Simulation summary

When the reaction H* + H* → H2(g) (recombinative desorption) at neighbouring atoms of two dimers in one row (Ge-H and Ge-H) on otherwise clean Ge(001)-2×1 with an in-plane strain of −1.5% (A = 2.48 nm² per surface cell) is calculated with r²SCAN+rVV10, the ZPE correction to Ea is -0.11 eV and the zero-point energy correction to the reaction energy to the separated products is -0.13 eV.

When the ligand transfer Cl* + Zn(C2H5)2 → C2H5* + ZnCl(C2H5), which hands C2H5 to a top Co atom (originally bonded to 5 Cl) on (101̄4) facet of CoCl₂ (surface area of 1.49 nm² per cell) is calculated with r²SCAN+rVV10, the zero-point energy correction to the activation barrier, relative to the adsorbed state is -0.03 eV, the ZPE(TS) − ZPE(separated reactants) is -0.03 eV and the ΔZPE of adsorption before reaction is 0 eV.

We ran r²SCAN+rVV10 on the reaction Hf-O-H* + Sn(NMe2)4 → Hf-O-Sn(NMe2)3* + HNMe2 (next cycle's ligand exchange; following O-H* + HfCl4 → O-HfCl3* + HCl and then O-HfCl3* + H2O → O-HfCl2(OH)* + HCl and then O-HfCl2(OH)* + H2O → O-HfCl(OH)2* + HCl and then O-HfCl(OH)2* + H2O → O-Hf(OH)3* + HCl; the grafted Hf is bonded to one O and one OH of the surface) on low-cristobalite SiO₂(101) with 4.9 single silanol groups per square nanometre (A = 1.63 nm² per surface cell) and found that its ΔZPE‡ (transition state minus adsorbed state) is -0.07 eV, its zero-point correction to ETS, with the separated reactants as the zero of energy is -0.06 eV, its zero-point correction to E_ads before reaction is 0.01 eV and its zero-point vibrational energy (ZPVE) correction to the reaction energy between separated reactants and separated products is 0.01 eV.

We ran r²SCAN+rVV10 on the etch step Cl(g) → Cl (on the site's own Si), with the surface's Si-Si (the named bond) parted (the first reaction of Cl• near the Si-Si back bond of (*Si)2SiCl2; once the site has reacted with 1 HCl) on Si(111) with one H on each top Si atom (surface area of 1.15 nm² per cell) (remark: a structure isn't fully relaxed; its electronic state is in doubt; the etchant has already bound at the start; the saddle may be that of another motion) and found that its zero-point energy correction to the activation barrier, measured from the initial state of the path is -0.02 eV.

When the etch step *Hf + *OH + HCl(g) → *Hf-Cl + H2O(g) (HCl turning OH into H2O; once the site has reacted with 1 HCl) on bare monoclinic HfO2(-111) (1.31 nm² cell) is calculated with r²SCAN+rVV10, the zero-point energy correction to the activation barrier, relative to the adsorbed state is 0.02 eV, the ZPE(TS) − ZPE(separated reactants) is 0.04 eV and the ΔZPE of adsorption before reaction is 0.02 eV.

We ran r²SCAN+rVV10 on the etch step (*N)3Si(NH2) + H2O(g) → (*N)3Si(OH) + NH3(g) (H2O replacing NH2) on Si₃N₄ (amorphous, surface NH₂: 4.3 nm⁻², surface NH: 4.3 nm⁻²) (reaction site: Si, initial bonds to N: 1.73, 1.73, 1.79 and 1.79 Å, bond broken: 1.73 Å, cell area: 1.16 nm²) (remark: one patch of a glass that a learned potential made; one site of one small amorphous model; the surface is metastable, as it has a lower form) and found that its ΔZPE‡ (relative to the adsorbed state) is -0.09 eV, its ZPE correction to ETS (referenced to the separated reactants) is 0.02 eV and its ΔZPE for reactant adsorption is 0.11 eV.

When the etch step SF6(g) → F (on 1 Zr) + F (on 2 Zr) + SF4 (on 1 Zr), where the SF4 is held only through its F, with no bond from its S to the surface (SF6 breaking its S-F bond) on m-ZrO₂(1̄11), clean surface (surface area of 1.33 nm² per cell) is calculated with r²SCAN+rVV10 (remark: its electronic state is in doubt), the zero-point energy correction to the activation barrier, relative to the adsorbed state is -0.18 eV and the ZPE(TS) − ZPE(separated reactants) is -0.16 eV.

When the reaction Cl* + H* → HCl(g) (recombinative desorption) at neighbouring atoms of two dimers in one row (Si-Cl and Si-H) on Si(001)-(2×1) with spectator H adatoms and a single P atom in the closest equivalent top-layer site without a direct bond to the reaction site (no H bonded to P, surface unit cell of 2.36 nm²) is calculated with r²SCAN+rVV10, the ZPE correction to Ea is -0.09 eV and the zero-point energy correction to the reaction energy to the separated products is -0.08 eV.

When the reaction Ge (adatom) + Si (top layer) → Ge (top layer) + Si (adatom) (an adatom's exchange into the top layer) on clean strained-Si (001) surface (2×1, +1.5% in-plane strain) (A = 2.44 nm² per surface cell) is calculated with r²SCAN+rVV10 (remark: a bare dimer is flat rather than buckled in some state; its electronic state is in doubt; on this stretched face a flat dimer may be lower), the zero-point correction to the activation barrier (from an intermediate) is -0.03 eV.

We ran r²SCAN+rVV10 on the etch step *Al + *NH2 + HF(g) + HF(g) → *Al-F + HF(g) + NH3(g) (HF turning NH2 into NH3, with a second HF as the proton's relay) on AlN(101̄0) with all top-layer Al and N atoms singly terminated by NH₂ and H, respectively (simulation cell of 0.93 nm²) (remark: the saddle covers only a later part of the step) and found that its zero-point correction to the activation barrier (from the start of the path) is 0.02 eV and its ZPE correction to ETS (referenced to the separated reactants) is 0.23 eV.

When the etch step *Ta + *OH + HF(g) → *Ta-F + H2O(g) (HF turning OH into H2O) on amorphous Ta2O5 with 4.7 OH per nm² (at a site with one Ta that starts bonded to O at 1.88, O at 1.93, O at 1.98, O at 2.01, O at 2.02 and O at 2.14 Å, 1.27 nm² cell) is calculated with r²SCAN+rVV10 (remark: one patch of a glass that a learned potential made; the saddle covers only a later part of the step; the surface is metastable, as it has a lower form), the ΔZPE‡ (relative to the adsorbed state) is 0.00 eV and the ZPE correction to ETS (referenced to the separated reactants) is 0.07 eV.

We ran r²SCAN+rVV10 on the reaction NH2(g) + H* → NH3(g) (abstraction by a radical) at a surface Ga atom on GaN(0001) surface with hydrogen adatoms (H on 3 of every 4 surface atoms, 1.05 nm² slab cell) and found that its ΔZPE‡ (transition state minus adsorbed state) is -0.01 eV, its zero-point correction to ETS, with the separated reactants as the zero of energy is 0.11 eV, its zero-point correction to E_ads before reaction is 0.12 eV and its zero-point vibrational energy (ZPVE) correction to the reaction energy between separated reactants and separated products is 0.21 eV.

We ran r²SCAN+rVV10 on the reaction Cl* + H* → HCl (ligand's removal by adsorbed hydrogen; following HCl → Cl* + H*) on clean Ru(0001) (A = 1.01 nm² per surface cell) and found that its ZPE correction to Ea is -0.03 eV and its zero-point energy correction to the reaction energy to the separated products is -0.02 eV.

When the reaction BH3(g) → BH2* + H* (dissociative adsorption) at the two atoms of one dimer (bare Si and bare Si) on clean Si0.25Ge0.75(001)-2×1, strained to the lattice of Si (−3.0%) (2.36 nm² cell) is calculated with r²SCAN+rVV10 (remark: one random arrangement of the alloy), the ΔZPE‡ (transition state minus adsorbed state) is -0.05 eV, the zero-point correction to ETS, with the separated reactants as the zero of energy is 0.05 eV, the zero-point correction to E_ads before reaction is 0.10 eV and the zero-point energy correction to the reaction energy from the separated reactants to the product is 0.07 eV.

When the ligand transfer F* + Al(CH3)3 → CH3* + AlF(CH3)2, which hands CH3 to a top Ga atom (originally bonded to 3 F and 2 O; already with 2 CH3 in place of as many F; already 2.8 Å from its original site) on fluorinated β-phase Ga₂O₃(010) with 11.6 F per square nanometre (surface area of 1.37 nm² per cell) is calculated with r²SCAN+rVV10 (remark: the surface is metastable, as it has a lower form), the zero-point energy correction to the activation barrier, relative to the adsorbed state is -0.03 eV, the ZPE(TS) − ZPE(separated reactants) is 0.02 eV and the ΔZPE of adsorption before reaction is 0.05 eV.

We ran r²SCAN+rVV10 on the ligand transfer Cl* + Si(CH3)3(NMe2) → NMe2* + SiCl(CH3)3, which hands NMe2 to a top Ni atom (originally bonded to 5 Cl) on (101̄4) facet of NiCl₂ (surface area of 1.44 nm² per cell) (remark: its electronic state is in doubt) and found that its zero-point energy correction to the activation barrier, relative to the adsorbed state is -0.03 eV and its ZPE(TS) − ZPE(separated reactants) is -0.03 eV.